{"compound": "A15 Mo3Ir", "method": "LDA", "remark": "doubtful", "DOS near EF (about ±0.2 eV) [states/eV per atom]": 1.078}
{"compound": "Zr2HfC3", "space_group": "#139", "system": "at the lattice parameters of Zr2TaC3", "method": "LDA", "DOS near EF (about ±0.2 eV) [states/eV per atom]": 0.139}
{"compound": "rocksalt scandium mononitride", "system": "(001) biaxial strain, ε = -2.4%", "method": "AM05", "DOS near EF (about ±0.2 eV) [states/eV per atom]": 0.036, "energy relative to the unstrained structure [meV atom⁻¹]": 21.39, "mean in-plane stress σ∥ (positive = tensile) [GPa]": -13.27}
{"compound": "Pt2Ga3", "space_group": "#164", "system": "(0001) biaxial strain, ε = +1.5%", "method": "PBE", "DOS near EF (about ±0.2 eV) [states/eV per atom]": 0.226}
{"compound": "C15 YNi2", "method": "PBEsol", "DOS near EF (about ±0.2 eV) [states/eV per atom]": 0.514, "polycrystalline shear modulus in the Voigt-Reuss-Hill approximation [GPa]": 52.76, "E_VRH [GPa]": 139.7, "c11 [GPa]": 185.8, "c12 [GPa]": 105.9, "c44 [GPa]": 63.51}
{"compound": "Nb2VCN2", "space_group": "I4mm", "method": "PBE", "DOS near EF (about ±0.2 eV) [states/eV per atom]": 0.713}
{"compound": "LuAl2", "space_group": "#227", "system": "at the lattice parameters of YAl2", "method": "PBEsol", "DOS near EF (about ±0.2 eV) [states/eV per atom]": 0.594, "Drude plasma energy ħω_p averaged over directions [eV]": 4.207, "ρ0λ averaged over transport directions [10⁻¹⁶ Ω m²]": 14.05}
{"compound": "ScPt2Sn", "space_group": "#225", "method": "WC", "DOS near EF (about ±0.2 eV) [states/eV per atom]": 0.519, "mean carrier speed at the Fermi energy [10⁵ m/s]": 6.444}
{"compound": "rocksalt titanium monocarbide", "method": "WC", "DOS near EF (about ±0.2 eV) [states/eV per atom]": 0.147}
{"compound": "TiRhCoAl", "space_group": "#99", "method": "PBE", "DOS near EF (about ±0.2 eV) [states/eV per atom]": 0.653, "mean carrier speed at the Fermi energy [10⁵ m/s]": 2.660}
{"compound": "rhombohedral Sb", "space_group": "R-3m", "system": "at 1 GPa", "method": "LDA", "remark": "doubtful", "DOS near EF (about ±0.2 eV) [states/eV per atom]": 0.103}
{"compound": "ZrWC2", "space_group": "P-6m2", "method": "r2SCAN", "DOS near EF (about ±0.2 eV) [states/eV per atom]": 0.147, "polycrystalline shear modulus in the Voigt-Reuss-Hill approximation [GPa]": 155.4, "E_VRH [GPa]": 398.0, "c11 [GPa]": 553.1, "c12 [GPa]": 190.6, "c13 [GPa]": 149.0}
{"compound": "tetragonal chromium monoboride", "space_group": "#141", "method": "PBE", "DOS near EF (about ±0.2 eV) [states/eV per atom]": 0.547}
{"compound": "VNbCB", "space_group": "#160", "system": "at the lattice parameters of VNbCN", "method": "PBE", "DOS near EF (about ±0.2 eV) [states/eV per atom]": 0.453, "mean carrier speed at the Fermi energy [10⁵ m/s]": 3.829}
{"compound": "hafnium diboride", "space_group": "#191", "system": "at the lattice parameters of TiB2", "method": "r2SCAN", "DOS near EF (about ±0.2 eV) [states/eV per atom]": 0.087, "Drude plasma energy ħω_p averaged over directions [eV]": 5.094, "intraband plasma energy for polarisation parallel to the basal plane [eV]": 5.256, "ρ0λ averaged over transport directions [10⁻¹⁶ Ω m²]": 20.43, "ab-plane ρ × λ [10⁻¹⁶ Ω m²]": 18.88, "ρ × λ parallel to the c axis [10⁻¹⁶ Ω m²]": 24.45}
{"compound": "hcp yttrium", "space_group": "#194", "system": "under 4 GPa", "method": "LDA", "DOS near EF (about ±0.2 eV) [states/eV per atom]": 1.761, "mean carrier speed at the Fermi energy [10⁵ m/s]": 2.746}
{"compound": "Ti4CN2", "space_group": "#139", "system": "at the lattice parameters of Hf4CN2", "method": "r2SCAN", "DOS near EF (about ±0.2 eV) [states/eV per atom]": 0.734}
{"compound": "Cr3Si-type Nb3Rh", "method": "r2SCAN", "remark": "doubtful", "DOS near EF (about ±0.2 eV) [states/eV per atom]": 0.643}
{"compound": "A15 V3Au", "space_group": "Pm-3n", "method": "PBE", "DOS near EF (about ±0.2 eV) [states/eV per atom]": 1.815}
{"compound": "diplatinum silicide", "space_group": "#139", "system": "+1.5% axial strain in the [100] direction", "method": "PBEsol", "DOS near EF (about ±0.2 eV) [states/eV per atom]": 0.259, "mean carrier speed at the Fermi energy [10⁵ m/s]": 10.09, "Drude plasma energy ħω_p averaged over directions [eV]": 7.177, "ρ0λ averaged over transport directions [10⁻¹⁶ Ω m²]": 10.81, "energy relative to the unstrained structure [meV atom⁻¹]": 1.904, "σ (uniaxial, tension positive) [GPa]": 2.531}
{"compound": "V3N", "space_group": "P6322", "method": "PBE", "DOS near EF (about ±0.2 eV) [states/eV per atom]": 1.120}
{"compound": "ZrHfC2", "space_group": "#187", "method": "LDA", "DOS near EF (about ±0.2 eV) [states/eV per atom]": 0.137}
{"compound": "Au2PdSn", "space_group": "#187", "method": "r2SCAN", "DOS near EF (about ±0.2 eV) [states/eV per atom]": 0.435, "mean carrier speed at the Fermi energy [10⁵ m/s]": 7.730}
{"compound": "beta-brass (CuZn)", "space_group": "Pm-3m", "system": "+1% biaxial strain in the (111) plane", "method": "PBEsol", "DOS near EF (about ±0.2 eV) [states/eV per atom]": 0.246, "mean carrier speed at the Fermi energy [10⁵ m/s]": 12.88, "Drude plasma energy ħω_p averaged over directions [eV]": 9.735, "intraband plasma energy for polarisation parallel to the basal plane [eV]": 9.727, "intraband plasma frequency ωp (E ∥ c) [eV]": 9.749, "ρ0λ averaged over transport directions [10⁻¹⁶ Ω m²]": 7.050}